Simulation summary

- L12 Mn₃Ge: PBE formation enthalpy -0.04 eV per atom
- tetragonal CeIr₂B₂ (I4/mmm): r2SCAN formation enthalpy -0.75 eV per atom
- orthorhombic CsFeO₂ (Cmce): r²SCAN+U formation enthalpy -1.76 eV per atom
- orthorhombic NiGeP₂ (Immm): PBE formation enthalpy -0.19 eV per atom
- tetragonal CsAuBrCl₂ (I4/mmm): HSEsol formation enthalpy -1.08 eV per atom
- orthorhombic MgS₂ (Pnnm): HSEsol formation enthalpy -1.06 eV per atom
- trigonal AgBiS₂ (P3m1): r²SCAN+D4 formation enthalpy -0.32 eV per atom; vs measured: AgBiS2 (phase not stated): formation enthalpy -118.6 kJ/mol (298 K, EMF)
- ScIn9 (C2/m): r2SCAN formation enthalpy -0.14 eV per atom